Task: estimate the r2SCAN + defect scattering theory result for a N interstitial defect (N_i) in Al3Lu in #221 (remark: not checked against measurements).
Answer: residual resistivity in the dilute limit 16.2 μΩ cm per at.%

Task: estimate the rev-vdW-DF2//r2SCAN+rVV10 result for the reaction NH3(g) → N(surface) + 3/2 H2(g) on Mo(100) slab, initially bare, with N surface coverage of 1.3 atoms per square nanometre (cell area 0.79 nm²) (remark: r2SCAN+rVV10 missed its lab check; r2SCAN+rVV10's magnetism here may be an artefact).
Answer: mean reaction energy (from zero up to this coverage) -1.57 eV

Q: What does DFT-r2SCAN give for t-phase HfO2 (space group P42/nmc) with 6.25 cation% Si (lattice-matched to the polar phase's (111) plane under +3% biaxial strain, own minimum-energy orientation, cation disorder from a single Hf30Si2O64 SQS) (remark: not checked against measurements; the tetragonal cell is distorted, and is tetragonal only on average)?
A: The shortest edge of the pseudocubic cell is 5.055 Å, the middle edge of the pseudocubic cell is 5.149 Å and the longest edge of the pseudocubic cell is 5.235 Å.

Q: What does RPBE//r2SCAN+rVV10 give for the reaction SiMe3(NMe2) → C5H14NSi* + H* (by C-H scission, with the H going to the surface's Cl; SiMe3(NMe2) = (dimethylamino)trimethylsilane) on Cu(100), with half a layer of Cl in fourfold hollows (c(2×2)) (supercell area of 1.01 nm²) (remark: r2SCAN+rVV10 missed its lab check on barriers)?
A: The activation barrier (from the adsorbed state) is 1.74 eV and the transition-state energy (relative to the separated reactants) is 2.08 eV.

Task: estimate the DD-RSH-CAM result for a P interstitial defect (P_i) in corundum (alumina) (remark: a lower state may be missing; this method missed its lab check).
Answer: highest stable charge 5 e and lowest stable charge -3 e

Task: estimate the scalar-relativistic MP2 result for an isolated pair of neutral Ni and Os atoms (lowest electronic state found, relative to the separate atoms) (remark: not checked against measurements; lacks spin-orbit coupling, which matters here; less sure, as one determinant describes the pair poorly).
Answer: interaction energy (1.6 Å apart) 4.554 eV, interaction energy (1.8 Å apart) -0.715 eV and interaction energy (2 Å apart) -0.694 eV

Task: estimate the RPBE//r2SCAN+rVV10 result for the etch step NF3(g) → F (on 1 Ti) + F (on 2 Ti) + NF (on 1 O), which frees NOF (NF3 breaking its N-F bond) on bare anatase TiO2(101) (1.16 nm² cell) (remark: not checked against measurements).
Answer: activation barrier (from the adsorbed state) 0.74 eV, transition-state energy (relative to the separated reactants) 0.94 eV, reverse barrier 4.24 eV and overall barrier (largest rise from any state to a later one) 0.94 eV

Q: What does transition-state theory on rev-vdW-DF2//r2SCAN+rVV10 give for the reaction C2H2(g) → C2H2* (addition to dangling bonds; one C atom bonds to each site) at two top atoms that surface each other across a trough (bare Si and bare Si) on otherwise H-covered Si(110) (1.25 nm² cell) (remark: r2SCAN+rVV10 missed its lab check on barriers)?
A: The log10 of the rate of crossing the barrier in s⁻¹ (from the gas at 1 Torr, per free site, 400 °C) is 4.7, the log10 of the rate of crossing the barrier in s⁻¹ (from the gas at 1 Torr, per free site, 600 °C) is 4.7, the log10 of the rate of crossing the barrier in s⁻¹ (from the gas at 1 Torr, per free site, 800 °C) is 4.7 and the log10 of the rate of crossing the barrier in s⁻¹ (from the gas at 1 Torr, per free site, 1000 °C) is 4.7.

Q: What does transition-state theory on r2SCAN+rVV10 give for the reaction Si-H + NH3 → Si-NH2 + H2 of one molecule with one Si-H bond in hydrogenated amorphous silicon-carbon alloy (a-SiC:H) with 42 at.% H (model composition Si40C44H60) (cleavage of one 1.5 Å bond chosen for a low-lying product, between an attacked Si bonded to 1 H and 3 C and a leaving H bonded to 1 Si) (remark: not checked against measurements; the glass is a bond-switching model; other bonds change too; may be several orders of magnitude too high; no tunnelling or back reaction)?
A: The log10 of the rate per bond in s⁻¹ (in equilibrium with the gas at 1 bar, 25 °C) is -23.6.

Q: What does PBE0-D3(BJ)//ωB97X-D3(BJ) give for the gas-phase dissociative electron attachment e⁻ + SbH2(NMe2) → SbH2 + NMe2⁻ (remark: not checked against measurements)?
A: The thermochemical threshold energy at 0 K is 1.53 eV.

Q: What does DFT-r2SCAN give for an O atom (neighbours Ga at 1.84 Å (which has 4 O), In at 2.08 Å (5 O), In at 2.23 Å (6 O); 3.3 Å from the defect) at an O vacancy holding one H (charge 0; as H on metal; the missing O was bonded to 2 In, 1 Ga and 1 Zn; nearest metals Zn at 1.9 Å, Ga at 2.0 Å, In at 2.1 Å, In at 2.2 Å and Ga at 3.7 Å) in amorphous multicomponent oxide with In, Ga and Zn cations in a mole ratio of 3:1:2 (remark: not checked against measurements; a learned potential made the glass; it may ionize in a larger cell; this form is never the stable one in HSE06)?
A: The isotropic ¹⁷O hyperfine coupling is -51.7 MHz, the principal ¹⁷O hyperfine value (smallest in size) is -45.8 MHz, the principal ¹⁷O hyperfine value (middle in size) is -46.1 MHz and the principal ¹⁷O hyperfine value (largest in size) is -63.3 MHz.

Task: estimate the HSE06 on r2SCAN geometries result for a Zn atom (bonded to 4 O; 3.23 Å from the defect) at an O vacancy holding one H (charge -1; as H on metal; the missing O was bonded to 4 Zn; nearest metals Zn at 1.8 Å, Zn at 1.9 Å, Zn at 2.4 Å, Zn at 2.6 Å and Zn at 3.2 Å) in a-In-Zn-O (cation ratio In:Zn = 1:5) (remark: such values missed their lab check; a learned potential made the glass; it may ionize in a larger cell; metals trap two of the electrons, and in HSE06 such forms are almost never as stable as charge +1).
Answer: quadrupole coupling C_Q of ⁶⁷Zn 20.6 MHz